Computed values

1. CaAl2SiO6 (space group Cc, monoclinic), P at the Si position, in the growth that favours it most: r2SCAN with HSE06 band edges energy of formation for net charge +1 with the electron chemical potential at the VBM -2.33 eV, energy of formation for net charge 0 with the electron chemical potential at the VBM 3.22 eV, energy of formation for net charge -1 with the electron chemical potential at the VBM 7.08 eV
2. La3AgSiSe7 (space group P63), interstitial H: HSE (+/−) thermodynamic transition level above the valence band edge 1.20 eV, (+/−) thermodynamic transition level below the conduction band edge 1.15 eV
3. CoHfCl6 (space group C2/c, monoclinic): r2SCAN+U+rVV10 magnetic moment per atom 0.0 μ_B/atom
4. Ca2Ru3O8 (space group C2/m), (110) surface, ending in O over O and Ca: r²SCAN mean in-plane tensile surface stress 0.7 N/m
5. monoclinic HfO2 (space group P21/c, monoclinic), Lu at the Hf position complexed with Mg at the Hf position: HSE (remark: the host may rearrange around Lu_Hf–Mg_Hf(+2); the host may rearrange around Mg_Hf(+2)) association energy (> 0 is attractive) for Fermi level at the host's own trapped hole's level 0.51 eV
6. Ag2AlBS4 (102) surface (space group I-4, tetragonal), terminated by 2 S over Ag2AlBS, from the bulk band edges: HSE E_vac − E_CBM 3.4 eV
7. ordered Zr0.75Ti0.25O2 (space group I-42m, tetragonal), interstitial Ti: HSE (remark: further charges may be stable) (5+/4+) thermodynamic transition level above the valence band edge 0.84 eV, (5+/4+) thermodynamic transition level below the conduction band edge 4.29 eV, (4+/3+) thermodynamic transition level above the valence band edge 3.21 eV, (4+/3+) thermodynamic transition level below the conduction band edge 1.92 eV, (3+/2+) thermodynamic transition level above the valence band edge 3.50 eV, (3+/2+) thermodynamic transition level below the conduction band edge 1.63 eV
8. MgO, B at the Mg position complexed with Li at the Mg position: HSE total magnetization for charge state q = +1 1 Bohr magnetons, total magnetization for charge state q = 0 0 Bohr magnetons, total magnetization for charge state q = -1 1 Bohr magnetons
9. NaHSeO4 (10-2) surface (space group P21/c, monoclinic), terminated by half a layer of O over H: r²SCAN occupied surface-state energy relative to the VBM 0.12 eV, mean in-plane tensile surface stress 0.3 N/m
10. Sc5Rh2In4 (100) surface (space group Pbam, orthorhombic), terminated by Sc over In: r²SCAN surface relaxation Δz of the outer Sc atoms (relative to the slab center, outward positive) -0.36 Å
11. Ba3MgNb2O9 (space group P-3m1, trigonal): r²SCAN enthalpy of formation -3.2 eV atom⁻¹
12. Si, substitutional Bi atom complexed with a Cl interstitial defect: HSE (remark: Bi_Si–Cl_i(+2) is lower with its parts further apart) (2+/0) thermodynamic transition level above the valence band edge 0.58 eV, (2+/0) thermodynamic transition level below the conduction band edge 0.56 eV
13. delafossite LaCuO2 (space group R-3m, rhombohedral), Zr at the La position: r2SCAN with HSE06 band edges (+/−) thermodynamic transition level above the valence band edge 3.17 eV, (+/−) thermodynamic transition level below the conduction band edge 0.70 eV
14. Ba4MgSi2N6 (space group Fddd), C on N's site, site 16f at 0.12 0.51 0.12: HSE (+/0) thermodynamic transition level above the valence band edge 0.22 eV, (+/0) thermodynamic transition level below the conduction band edge 2.34 eV, (0/−) thermodynamic transition level above the valence band edge 1.09 eV, (0/−) thermodynamic transition level below the conduction band edge 1.46 eV
15. Ti2Ni2Ir2ZnAl (001) surface (space group P-4m2, tetragonal), terminated by NiIr over TiAl: r²SCAN work function φ 4.7 eV
16. K2SrNb6Cl18 (01-12) surface (space group R-3, rhombohedral), terminated by Cl over K, 2 Cl and Nb: r²SCAN mean in-plane tensile surface stress 0.1 N/m